First-principles data

| compound | system | method | d(Cu-N) to the leaving ligand in the reactant [Å] | summed Wiberg-Mayer bond order to the departing ligand | relaxed force constant of the breaking bond [N/m] | QTAIM charge of the leaving ligand in the reactant [e] | electronic bond dissociation energy without fragment relaxation [kJ/mol] |
|---|---|---|---|---|---|---|---|
| gas-phase reaction Cu(acac)(N2) → Cu(acac) + N2 | acac: acetylacetonato | PBE0-D3(BJ) | 1.797 | 0.47 | 199 | -0.13 | 103 |
| gas-phase reaction Cu(hfac)2(NHMe2) → Cu(hfac)2 + HNMe2 | hfac: hexafluoroacetylacetonato | PBE0-D3(BJ) | 2.018 | 0.31 | 121 | 0.20 | 167 |
| gas-phase reaction Cu(NEt2) → Cu + NEt2 | - | PBE0-D3(BJ) | 1.820 | 0.76 | 236 | -0.43 | 184 |